First-principles data

Ga3LuO6 [Cm] | PBE+D3(BJ) (remark: doubtful: it includes the strain energy of another functional's geometry) | formation energy from the elements -2.18 eV per atom
tetragonal CaSnTi2O6 [P4/mmm, no. 123] | DFT (LDA) (remark: doubtful) | hole effective mass mh* harmonically averaged over directions 0.795 m_0
hexagonal FePtSb [P-62m, no. 189], under an applied pressure of 6 GPa | MACE-MPA-0 (machine-learned potential) | atomic volume 16.4 Å³/atom
Ti3Mn3Sn2 [P-6m2], +1% uniaxial strain along [0001] | DFT-PBE (remark: doubtful) | mean lateral strain ε_lat -0.248 %